Simulation summary

Q: What does r2SCAN give for monoclinic Sr2PdAg (P2_1/m)?
A: The bulk modulus K is 36 GPa.

Q: What does r2SCAN give for rhombohedral YCu8In3 (R3m)?
A: The bulk modulus K is 116 GPa.

Task: estimate the r2SCAN+rVV10 result for Ta3CSe3 (R-3).
Answer: bulk modulus K 64 GPa

Task: estimate the r2SCAN result for trigonal Mg2PdAl6 (P-3m1).
Answer: bulk modulus K 82 GPa

Q: What does r2SCAN give for hexagonal SrLa2In6 (P6/mmm)?
A: The bulk modulus K is 48 GPa.

Task: estimate the r2SCAN result for tetragonal Sc5RhPd4 (P4/mmm).
Answer: bulk modulus K 127 GPa

Task: estimate the r2SCAN result for trigonal Dy2O2(CN2) (P-3m1).
Answer: bulk modulus K 135 GPa

Task: estimate the r2SCAN result for hexagonal Zr4AlC3 (P6_3/mmc).
Answer: bulk modulus K 163 GPa

Task: estimate the r2SCAN+rVV10 result for triclinic C9H12ClN (P-1).
Answer: bulk modulus K 12 GPa

Task: estimate the r2SCAN+rVV10 result for rhombohedral B3N3H3F3 (R-3c).
Answer: bulk modulus K 18 GPa

Task: estimate the r2SCAN result for trigonal InHfSbO6 (P-31c).
Answer: bulk modulus K 170 GPa

Q: What does r2SCAN give for Zr3Sn (Pm-3m)?
A: The bulk modulus K is 105 GPa.